DFT results

| formula | space group | system | theory | result |
|---|---|---|---|---|
| CuBe intermetallic | #221 | - | r2SCAN+rVV10 | net magnetic moment 0.0 μB per atom |
| potassium aluminum arsenide (K6AlAs2) | #72 | (010)-oriented surface | r²SCAN | surface energy 0.2 J/m² |
| barium yttrium oxide (Ba2YO4) | #139 | (103)-oriented surface | r²SCAN | surface energy 0.4 J/m² |
| Ca1 Pb3 S3 Te1 | #221 | - | r²SCAN | bulk modulus 52 GPa |